First-principles data

a (010)-oriented In2GaAs2Sb surface (Imm2) (slab thickness = 6.4 Å) was studied in r²SCAN, where its surface energy equals 0.62 J/m².